Calculated properties

| compound | symmetry | functional | result |
|---|---|---|---|
| NiPdO3 | R-3, No. 148 | r2SCAN+U | ⟨q_Bader⟩(Ni) 1.38 e; ⟨q_Bader⟩(Pd) 1.48 e; ⟨q_Bader⟩(O) -0.95 e |
| tantalum(V) bromide (TaBr5) | C2/m, No. 12 | r2SCAN+rVV10 | ⟨q_Bader⟩(Ta) 2.28 e; ⟨q_Bader⟩(Br) -0.46 e |
| Pd4Cu3In2 | C2/m, No. 12 | DFT (r2SCAN) | ⟨q_Bader⟩(Pd) -0.44 e; ⟨q_Bader⟩(Cu) 0.11 e; ⟨q_Bader⟩(In) 0.71 e |
| Na5AgAs2 | P63/mmc, No. 194 | r2SCAN+rVV10 | ⟨q_Bader⟩(Na) 0.79 e; ⟨q_Bader⟩(Ag) -0.57 e; ⟨q_Bader⟩(As) -1.70 e |
| CuTe2Br | P21/c, No. 14 | r2SCAN+rVV10 | ⟨q_Bader⟩(Cu) 0.38 e; ⟨q_Bader⟩(Te) 0.09 e; ⟨q_Bader⟩(Br) -0.57 e |
| Ti3GeC2 MAX phase | - | DFT (r2SCAN) | ⟨q_Bader⟩(Ti) 1.63 e; ⟨q_Bader⟩(Ge) -1.00 e; ⟨q_Bader⟩(C) -1.94 e |
| Hf3Ni2Si4 | C2/m | DFT (r2SCAN) | ⟨q_Bader⟩(Hf) 1.57 e; ⟨q_Bader⟩(Ni) -0.93 e; ⟨q_Bader⟩(Si) -0.72 e |
| AcO(NO3) | Pmmn, No. 59 | DFT (r2SCAN) | ⟨q_Bader⟩(Ac) 2.34 e; ⟨q_Bader⟩(N) 0.92 e; ⟨q_Bader⟩(O) -0.82 e |
| Ba3Au2Zn2Sb4 | P-3m1 | r2SCAN+rVV10 | ⟨q_Bader⟩(Ba) 1.33 e; ⟨q_Bader⟩(Au) -0.83 e; ⟨q_Bader⟩(Zn) 0.34 e; ⟨q_Bader⟩(Sb) -0.75 e |
| Rb2LiCdBr5 | Cmc21, No. 36 | r2SCAN+rVV10 | ⟨q_Bader⟩(Rb) 0.84 e; ⟨q_Bader⟩(Li) 0.90 e; ⟨q_Bader⟩(Cd) 1.09 e; ⟨q_Bader⟩(Br) -0.73 e |
| KYO2 | R-3m, No. 166 | DFT (r2SCAN) | ⟨q_Bader⟩(K) 0.81 e; ⟨q_Bader⟩(Y) 2.16 e; ⟨q_Bader⟩(O) -1.48 e |
| In7Sn2 | P-31m | DFT (r2SCAN) | ⟨q_Bader⟩(In) 0.03 e; ⟨q_Bader⟩(Sn) -0.11 e |
| TaMoGaC | P-6m2, No. 187 | DFT (r2SCAN) | ⟨q_Bader⟩(Ta) 1.36 e; ⟨q_Bader⟩(Mo) 0.88 e; ⟨q_Bader⟩(Ga) -0.49 e; ⟨q_Bader⟩(C) -1.75 e |
| HfNiZn2 | Cmcm, No. 63 | DFT (r2SCAN) | ⟨q_Bader⟩(Hf) 1.56 e; ⟨q_Bader⟩(Ni) -1.00 e; ⟨q_Bader⟩(Zn) -0.28 e |
| MgSe2 | P63/mmc, No. 194 | r2SCAN+rVV10 | ⟨q_Bader⟩(Mg) 1.67 e; ⟨q_Bader⟩(Se) -0.83 e |
| Er5Si3 | P63/mcm | DFT (r2SCAN) | ⟨q_Bader⟩(Er) 1.30 e; ⟨q_Bader⟩(Si) -2.13 e |
| LiMg4Ru2H13 | P63/mmc, No. 194 | DFT (r2SCAN) | ⟨q_Bader⟩(Li) 0.90 e; ⟨q_Bader⟩(Mg) 1.70 e; ⟨q_Bader⟩(Ru) -0.38 e; ⟨q_Bader⟩(H) -0.53 e |
| VMnSb | F-43m, No. 216 | DFT (r2SCAN) | ⟨q_Bader⟩(V) 0.83 e; ⟨q_Bader⟩(Mn) 0.00 e; ⟨q_Bader⟩(Sb) -0.83 e |
| KSeF5 | Pnma, No. 62 | DFT (r2SCAN) | ⟨q_Bader⟩(K) 0.93 e; ⟨q_Bader⟩(Se) 2.42 e; ⟨q_Bader⟩(F) -0.67 e |
| C6H4B2Cl6N2Se | C2/c, No. 15 | r2SCAN+rVV10 | ⟨q_Bader⟩(C) 0.18 e; ⟨q_Bader⟩(H) 0.12 e; ⟨q_Bader⟩(B) 2.12 e; ⟨q_Bader⟩(N) -1.45 e; ⟨q_Bader⟩(Se) 1.24 e; ⟨q_Bader⟩(Cl) -0.69 e |
| CsBiO2 | C2/c, No. 15 | DFT (r2SCAN) | ⟨q_Bader⟩(Cs) 0.84 e; ⟨q_Bader⟩(Bi) 1.69 e; ⟨q_Bader⟩(O) -1.26 e |
| BaCa3S4 | P4/mmm | r2SCAN+rVV10 | ⟨q_Bader⟩(Ba) 1.41 e; ⟨q_Bader⟩(Ca) 1.54 e; ⟨q_Bader⟩(S) -1.51 e |
| MgAl2Si6O16 | P1, No. 1 | DFT (r2SCAN) | ⟨q_Bader⟩(Mg) 1.77 e; ⟨q_Bader⟩(Al) 2.59 e; ⟨q_Bader⟩(Si) 3.36 e; ⟨q_Bader⟩(O) -1.69 e |
| Ba3Ag2Zn2P4 | P-3m1, No. 164 | r2SCAN+rVV10 | ⟨q_Bader⟩(Ba) 1.33 e; ⟨q_Bader⟩(Ag) -0.17 e; ⟨q_Bader⟩(Zn) 0.61 e; ⟨q_Bader⟩(P) -1.21 e |